First-principles data

At the r²SCAN+U level, Y4Mn5ZrO15 [P1] shows an E_f of -3.04 eV per atom.

According to r²SCAN+U, VOF2 [P1] has an E_f of -2.85 eV per atom.

At the r²SCAN+U+rVV10 level, Mo2OCl8 [C2/m] shows an E_f of -1.01 eV per atom.

According to r2SCAN meta-GGA, Sr2Ca3Zn4 [P2_1/c] has an E_f of -0.19 eV per atom.